Within PET-MAD-S 1.6 (machine-learned potential), AlAgRbF6 (C2, #5) is found to have an E_form of -2.80 eV atom⁻¹. Within RPA@r2SCAN, ZrTiMoCu (F-43m) is found to have an E_form of -0.03 eV atom⁻¹.